Calculated properties

Within HSE, the Pb4 S4 Se1 Sn1 (010) surface [Cm] (6.3 Å film) is found to have a calculated Eg of 0.83 eV. Within PET-OMat-S (machine-learned potential), Cr1 F6 La1 [Fm-3m] is found to have a modulus of rigidity (Hill average) of 28.87 GPa, a Hill Young's modulus EH of 76.86 GPa, an elastic stiffness coefficient c11 of 192.9 GPa, an elastic stiffness coefficient c12 of 17.17 GPa, an elastic stiffness coefficient c44 of 10.54 GPa and a Poisson's ratio νH in the Hill approximation of 0.331. Within LDA, the N_C defect (site 2 of 4) in C6 Si5 Sn1 [R3] (1 in 24) is found to have a calculated widest gap in the density of states around EF of 2.331 eV and a calculated E_LUMO − E_HOMO of 0.000 eV. A neutral Br vacancy in a sheet of YBr3 (32-atom cell) was studied in r2SCAN+rVV10 (remark: doubtful: the cell's symmetry or starting geometry may have kept it from a lower structure), where its largest local spin magnetic moment μ_spin equals 0.138 μB. Within r2SCAN+D3(BJ), the Sn_As defect in As1 Cs1 Zn1 [C2/m] (1 in 12) is found to have a ΔE_sub of 1.69 eV. Within r²SCAN, ZnOsF6 [R-3] is found to have a unit-cell parameter a of 5.010 Å and a unit-cell parameter c of 13.88 Å. Ti3InO [Cmcm] was studied in r²SCAN, where its unit-cell parameter a equals 3.061 Å, its unit cell dimension b equals 11.08 Å and its unit-cell parameter c equals 8.772 Å. The (100) surface of Rh3CuGa4 [I4/mmm] (10.1 Å film) was studied in vdW-DF3-opt2, where its E_vac − EF equals 5.00 eV. The (010) surface of Ir2Rh3 [P21/m] (5.7 Å film) was studied in r2SCAN+SOC (remark: doubtful), where its electronic density of states near the Fermi level (within about 0.2 eV) equals 1.386 states/eV per atom. Within GW (G0W0@r2SCAN), Ge1 O4 Si1 [I-4] is found to have a calculated widest gap in the density of states around EF of 8.179 eV and a calculated E_LUMO − E_HOMO of 8.179 eV. the Ir3 Ru1 (110) surface [P4/mmm] (9.5 Å film) was studied in PET-OMat-S (machine-learned potential), where its surface energy γ equals 3.04 J m-2. Within HSE, the (001) surface of SrPdIn [Pnma] (4.2 Å film) is found to have a calculated Eg of 0.00 eV. Within LDA, the Co1 Fe1 Ga1 Si1 (110) surface [F-43m] (5.9 Å film) is found to have an E_vac − EF of 5.12 eV. Within GGA-PBEsol, the I_Te defect (site 1 of 3) in Cd5 Mg1 Te6 [P-4m2] (1 in 12) is found to have a ΔE_sub of 0.74 eV. S substituting for Po (site 2 of 2) in Cs3PoSe [P-6] (1 in 6) was studied in GGA-PBEsol, where its ΔE_sub equals -0.16 eV. The Cu_As× defect (site 1 of 3) in As4 Ca2 Cu1 Pt3 [P-4m2] (30-atom cell) was studied in OFR2, where its electronic density of states near the Fermi level (within about 0.4 eV) equals 0.407 states/eV per atom. Within LDA, the v_Se× defect (site 1 of 5) in a sheet of S5 Se5 Sn4 Ti1 (30-atom cell) is found to have an electron affinity of 5.46 eV. Within r²SCAN, Hf1 O8 Si2 Ti1 [Imm2] is found to have a mean atomic volume of 9.6 Å³/atom. B8 La1 U1 W2 [Amm2] was studied in r²SCAN (remark: doubtful), where its formation energy from the elements equals -0.49 eV/atom. Co4Zn4Sn2SiGe [Imm2] was studied in MS-B86bl (remark: doubtful: it includes the strain energy of another functional's geometry), where its formation energy from the elements equals -0.05 eV/atom. Within PET-OMat-S (machine-learned potential), Hg1 Mg2 Se5 Zn2 [R3m] is found to have an elastic stiffness coefficient c44 of 15.51 GPa, a Poisson's ratio νH in the Hill approximation of 0.329, a longitudinal wave velocity of the polycrystalline aggregate of 3.825 km s⁻¹, a polycrystalline transverse sound velocity of 1.931 km s⁻¹ and a Debye characteristic temperature from elastic data of 216.6 K. Within SCAN+rVV10, Ir6 Mo1 Ta5 [Cm] (middle pair) (remark: doubtful: it includes the strain energy of another functional's geometry) is found to have a binding energy Eb of the defect pair (negative for attraction) of 0.076 eV. Within r²SCAN, the Rh_i× defect in Pt1 Rh1 Si2 Y1 [I-4m2] (25-atom cell) is found to have a largest displacement of a host atom of 0.413 Å. the In5 Sr1 Y4 (101) surface [P4/mmm] (11.1 Å film) was studied in r2SCAN+SOC (remark: doubtful), where its electronic density of states near the Fermi level (within about 0.2 eV) equals 0.738 states/eV per atom.